First-principles data

## rhombohedral CoPd₂Ni₅ [No. 160], point defect Li(Ni) (site 3 of 5), 5% Li
r²SCAN results
density of states within about 0.4 eV of the Fermi level: 1.036 states/eV per atom
spin polarisation near the Fermi level: -72.97 %
net spin moment of the cell: 24.13 μB
largest spin moment on one atom: 2.072 μB

## trigonal Sc₁₉NbGe₁₂ [No. 149]
LDA results
remark: doubtful: the average over energy may be far from the value at the Fermi level itself, and can even change the other way
density of states within about 0.4 eV of the Fermi level: 0.734 states/eV per atom

## orthorhombic IrWO₅ [No. 38]
HSE06 results
density of states within about 0.4 eV of the Fermi level: 0.196 states/eV per atom

## Rh3Co7 [Cm]
r²SCAN+rVV10 results
density of states within about 0.4 eV of the Fermi level: 0.830 states/eV per atom
spin polarisation near the Fermi level: -56.93 %
largest spin moment on one atom: 2.050 μB

## α-Ta₂C [No. 164], point defect Ir(Ta), 1 in 18
HSE06 results
density of states within about 0.4 eV of the Fermi level: 0.237 states/eV per atom

## trigonal VMoC [No. 156], point defect Va(V)⁰, 27-atom cell
vdW-DF-cx results
density of states within about 0.4 eV of the Fermi level: 0.588 states/eV per atom

## rhombohedral SrPtAuIn [No. 160], point defect Vac(Pt)⁰, 32-atom cell
r²SCAN results
density of states within about 0.4 eV of the Fermi level: 0.402 states/eV per atom

## alpha-FeSi₂, point defect Ni(Si), 1 in 16
r²SCAN results
density of states within about 0.4 eV of the Fermi level: 0.309 states/eV per atom